Calculated properties

Calculations on atomic H adsorbed on Al/Ni-terminated NiAl(110) precovered with 3.0 Me-amd per nm² (1.64 nm² cell, Me-amd: N,N'-dimethylacetamidinate) with r²SCAN+rVV10//rev-vdW-DF2 (remark: the same calculation in rev-vdW-DF2 missed its lab check on clean surfaces; the clean surface's cell may differ in width) yield a weakening of adsorption relative to the clean surface (positive if weaker) of -0.14 eV.